Calculated properties

A C atom (in C7H10HfN; bonded to 2 H, N and Hf) of the adsorbed product of the step O-Hf(C5H5)(NMe2)2* → O-Hf(C5H5)(NMeCH2)* + HNMe2 (earlier: HfCp(NMe2)3 binds at O-H and loses NMe2 as HNMe2) on α-cristobalite SiO₂(101) slab with single (Q3) silanols at a coverage of 4.9 nm⁻² (adsorbed at a surface density of 0.61 × 10¹⁴ per cm²) was studied in HSE06 ΔSCF on r2SCAN+rVV10 geometries (remark: its lab check passed, but had no case like this; the product may have lower forms), where its C 1s binding energy (referenced to the vacuum level of the adsorbate-free surface, calibrated to one measured line) equals 288.83 eV.
Within rev-vdW-DF2, the dissociation of SiI₂N(C(CH₃)(NCH(CH₃)₂))(CH(CH₃)₂)* into SiIN(C(CH₃)(NCH(CH₃)₂))(CH(CH₃)₂)* and I* on the Si-terminated CoSi₂(111) surface (remark: not checked against measurements) is found to have a reaction energy E_rxn, non-interacting separate adsorbates of -0.61 eV.
Within LAK on r2SCAN geometries, a Zn atom (bonded to 4 O; 3.72 Å from the defect) at an O vacancy (charge +2; the missing O was bonded to 1 In, 1 Ga and 1 Zn; nearest metals Zn at 2.4 Å, In at 2.9 Å, Ga at 3.2 Å, Ga at 3.3 Å and Ga at 3.4 Å) in amorphous In-Ga-Zn oxide (In:Ga:Zn = 1:3:2) (remark: such values missed their lab check; a learned potential made the glass; the sign means little, as η is near 1) is found to have a C_Q (e²qQ/h) of ⁶⁷Zn of -12.7 MHz.
the TS of the protolysis BCl₃(g) + N₂H₄(g) → BCl₂NHNH₂(g) + HCl(g) (on the S = 0 spin surface) was studied in ωB97X-D3(BJ), where its breaking B–Cl bond length equals 2.68 angstrom, its breaking-bond B-Cl MBO equals 0.31, its breaking H–N bond length equals 1.19 angstrom, its breaking-bond H-N MBO equals 0.53, its incipient B–N bond distance equals 1.51 angstrom and its MBO(B···N) for the bond being formed equals 1.09.
Within optB88-vdW//rev-vdW-DF2, the surface reaction SiH₂I_ads → SiH₂_ads + I_ads on CoSi(100), Co/Si termination (remark: not checked against measurements) is found to have a reaction energy E_rxn, non-interacting separate adsorbates of 0.18 eV.
Ge on Al's site next to interstitial H in wurtzite AlN in P63mc (in its lowest form at each charge) was studied in HSE (remark: the pair may not be bound; not checked against measurements), where its ε(+2/0) − E_VBM at ΔV/V = -1.5% (hydrostatic) equals 2.662 eV, its ε(+2/0) − E_VBM at ΔV/V = +1.5% (hydrostatic) equals 2.716 eV, its ε(+2/0) − E_VBM at -2% biaxial (001) strain equals 2.764 eV, its ε(+2/0) − E_VBM at +2% biaxial (001) strain equals 2.592 eV, its (+2/0) charge transition level above the VBM at -1% strain under uniaxial stress along [100], most favorable defect orientation equals 2.709 eV and its (+2/0) charge transition level above the VBM at +1% strain under uniaxial stress along [100], most favorable defect orientation equals 2.670 eV.
Within LAK on r2SCAN geometries, a Zn atom (bonded to 4 O; 3.86 Å from the defect) at an O vacancy (charge +2; the missing O was bonded to 4 Zn; nearest metals Zn at 2.4 Å, Zn at 2.5 Å, Zn at 2.5 Å, Zn at 2.7 Å and Zn at 3.6 Å) in amorphous GaZnO_x (Ga/Zn = 1/5) (remark: such values missed their lab check; a learned potential made the glass) is found to have a C_Q (e²qQ/h) of ⁶⁷Zn of 23.5 MHz.
Within r2SCAN with semicore states, an O atom (bonded to 1 In, 1 Ga and 2 Zn at 1.87 to 2.16 Å) in amorphous InGaZnO₄ generated with a cooling rate of 270 K/ps (defect-free, melt-quenched sample 1) (remark: such values missed their lab check; a learned potential made the glass; the sign means little, as η is near 1) is found to have a C_Q(¹⁷O) of 3.31 MHz.